DFT results

transition-state theory on optB88-vdW//r2SCAN+rVV10 (no better than guessing on published processes) gives the initial uptake of bis(ethylcyclopentadienyl)ruthenium after the inhibitor trimethylamine (100 Pa; a full layer wherever it stays) on bare Ru(0001) versus amorphous Si3N4 with 4.3 NH2 and 4.3 NH per nm² (precursor at 10 Pa) (remark: r2SCAN+rVV10 missed its lab check on sticking probabilities; first steps on ideal surfaces, not a film's selectivity; one patch of a glass that a learned potential made; the slab has a lower form; this approach missed its lab check on selectivity; uptake on Ru(0001) is rough; uptake on Si3N4 is rough) a log10 of the uptake rate on Ru(0001) over that on Si3N4 (150 °C) of 12.4, a log10 of the uptake rate on Ru(0001) over that on Si3N4 (250 °C) of 10.0 and a log10 of the uptake rate on Ru(0001) over that on Si3N4 (350 °C) of 8.4.